## the reaction CH3CH2I* → CH2CH2I* + H* on Rh(111) precovered with 2.5 Me-amd per nm², 1.57 nm² cell, Me-amd: N,N'-dimethylacetamidinate
harmonic transition-state theory on optB88-vdW//rev-vdW-DF2 results
remark: the same calculation in rev-vdW-DF2 missed its lab check on clean surfaces' barriers; may be too fast, as any rise to the separated fragments isn't counted; a reactant or product has no intact minimum
log10 of the forward rate constant in s⁻¹ at 200 °C: 3.6
log10 of the forward rate constant in s⁻¹ at 300 °C: 5.1
log10 of the forward rate constant in s⁻¹ at 400 °C: 6.3
log10 of the reactive sticking coefficient at 300 °C, neglecting site blocking by the layer: -1.7

## cyclo[CCHCHCHCHCH]* + O* → cyclo[CCCHCHCHCH]* + OH* on Ir(100)
harmonic transition-state theory on r2SCAN+rVV10//rev-vdW-DF2 results
remark: the same calculation in rev-vdW-DF2 missed its lab check on barriers; the barrier may be too low, as DFT didn't follow the whole path
common logarithm of the rate constant of the forward reaction in s⁻¹ per site, at 200 °C and unit coverages: 5.5
common logarithm of the rate constant of the forward reaction in s⁻¹ per site, at 300 °C and unit coverages: 6.8
common logarithm of the rate constant of the forward reaction in s⁻¹ per site, at 400 °C and unit coverages: 7.8
log10 of the reverse reaction rate per site in s⁻¹ at unit coverages and 300 °C: 3.4

## dissociation of adsorbed SiFN(CH3)2 into adsorbed N(CH3)2 and SiF on Ni/Si-terminated NiSi(010) (lattice parameters b < a < c)
harmonic transition-state theory on optB88-vdW//rev-vdW-DF2 results
remark: the same calculation in rev-vdW-DF2 missed its lab check on barriers
log10 of the forward rate constant in s⁻¹ at 200 °C: 10.5
log10 of the forward rate constant in s⁻¹ at 300 °C: 11.0
log10 of the forward rate constant in s⁻¹ at 400 °C: 11.4
log10 of the reverse reaction rate per site in s⁻¹ at unit coverages and 300 °C: 11.9

## reaction MoCp(CO)2(NO)* + O* → Mo(CO)2(NO)* + cyclo[CH(O)CHCHCHCH]* on Mo(110) precovered with 4.6 O per nm², cell cross-section 1.75 nm^2
harmonic transition-state theory on optB88-vdW//rev-vdW-DF2 results
remark: the same calculation in rev-vdW-DF2 missed its lab check on clean surfaces' barriers; only an estimate, as no saddle converged; may be too fast, as any rise to the separated fragments isn't counted; further bonds break past the saddle
common logarithm of the rate constant of the forward reaction in s⁻¹ per site, at 200 °C and unit coverages: -33.1
common logarithm of the rate constant of the forward reaction in s⁻¹ per site, at 300 °C and unit coverages: -24.8
common logarithm of the rate constant of the forward reaction in s⁻¹ per site, at 400 °C and unit coverages: -19.0